With PBE0-D3(BJ)//ωB97X-D3(BJ), we obtain for the electron-induced heterolysis MoF3(NH2) → MoF3⁺ + NH2⁻ in the gas phase (remark: not checked against measurements) a reaction threshold energy from thermochemistry at 0 K of 11.85 eV. With ωB97M-V//ωB97X-D3(BJ), we obtain for Cl⁺ fragment ion production via e⁻ + TaOCl3 → TaOCl2 + Cl⁺ + 2e⁻ in the gas phase (remark: not checked against measurements) a reaction threshold energy from thermochemistry at 0 K of 17.82 eV. With r²SCAN-D4//ωB97X-D3(BJ), we obtain for the gas-phase dissociative ionization e⁻ + HfCpF3 → HfCpF2⁺ + F + 2 e⁻ (remark: not checked against measurements) a reaction threshold energy from thermochemistry at 0 K of 13.54 eV. With r²SCAN-D4//ωB97X-D3(BJ), we obtain for the gas-phase dissociative electron attachment e⁻ + TaCl2(NH2) → TaCl(NH2)⁻ + Cl (remark: not checked against measurements; a ground state's spin is unsure) a reaction threshold energy from thermochemistry at 0 K of 4.41 eV. With r²SCAN-D4//ωB97X-D3(BJ), we obtain for dissociative electron capture by gaseous HfHCl3 to give HfCl3 + H⁻ (remark: not checked against measurements) a reaction threshold energy from thermochemistry at 0 K of 2.48 eV. With ωB97M-V//ωB97X-D3(BJ), we obtain for the gas-phase dissociative electron attachment e⁻ + MoOF → MoO⁻ + F (remark: not checked against measurements; a ground state's spin is unsure) a reaction threshold energy from thermochemistry at 0 K of 4.83 eV. With B2GP-PLYP-D3(BJ)//ωB97X-D3(BJ), we obtain for the gas-phase dissociative ionization e⁻ + SnHI2 → SnI2 + H⁺ + 2 e⁻ (remark: not checked against measurements) a reaction threshold energy from thermochemistry at 0 K of 14.63 eV. With PBE0-D3(BJ)//ωB97X-D3(BJ), we obtain for the gas-phase dissociative electron attachment e⁻ + Hf(NH2)2(NMe2) → Hf(NH2)(NMe2) + NH2⁻ (remark: not checked against measurements) a reaction threshold energy from thermochemistry at 0 K of 3.82 eV. Calculations on the process e⁻ + Ru(CO) → Ru⁻ + CO (DEA, gas phase) with PBE0-D3(BJ)//ωB97X-D3(BJ) (remark: not checked against measurements; an atom's spin-orbit lowering may be too small) yield a reaction threshold energy from thermochemistry at 0 K of 1.34 eV. Calculations on Cl⁺ fragment ion production via e⁻ + ZrCl3(OAc) → ZrCl2(OAc) + Cl⁺ + 2e⁻ in the gas phase with r²SCAN-D4//ωB97X-D3(BJ) (remark: not checked against measurements) yield a reaction threshold energy from thermochemistry at 0 K of 17.82 eV. With r²SCAN-D4//ωB97X-D3(BJ), we obtain for the electron-induced heterolytic cleavage TiI4 → TiI3⁺ + I⁻ in the gas phase (remark: not checked against measurements) a reaction threshold energy from thermochemistry at 0 K of 7.70 eV. With ωB97M-V//ωB97X-D3(BJ), we obtain for the fragmentation of gaseous GaH(OH) into GaH and OH⁻ upon electron capture (remark: not checked against measurements) a reaction threshold energy from thermochemistry at 0 K of 1.14 eV. Calculations on the gas-phase dissociative ionization e⁻ + Mo(CO)2(N2) → Mo(CO)(N2) + CO⁺ + 2 e⁻ with r²SCAN-D4//ωB97X-D3(BJ) (remark: not checked against measurements; a ground state's spin is unsure) yield a reaction threshold energy from thermochemistry at 0 K of 16.33 eV. Calculations on electron-impact ion-pair formation from gas-phase FeF2(CO)2 producing FeF2(CO)⁻ and CO⁺ with ωB97M-V//ωB97X-D3(BJ) (remark: not checked against measurements; spin-contaminated) yield a reaction threshold energy from thermochemistry at 0 K of 13.16 eV. With PBE0-D3(BJ)//ωB97X-D3(BJ), we obtain for the gas-phase dissociative ionization e⁻ + Co(OMe) → Co⁺ + OCH3 + 2 e⁻ (remark: not checked against measurements; a ground state's spin is unsure) a reaction threshold energy from thermochemistry at 0 K of 10.41 eV. With ωB97M-V//ωB97X-D3(BJ), we obtain for the gas-phase dissociative electron attachment e⁻ + RuF2(CO)2 → RuF2(CO)⁻ + CO (remark: not checked against measurements; a ground state's spin is unsure) a reaction threshold energy from thermochemistry at 0 K of -1.60 eV.